Simulation summary

gas-phase dissociation SnH3(NEt2)⁺ → SnH3⁺ + NEt2 | ωB97M-V//ωB97X-D3(BJ) (remark: not checked against measurements) | fragmentation energy at 0 K: 2.77 eV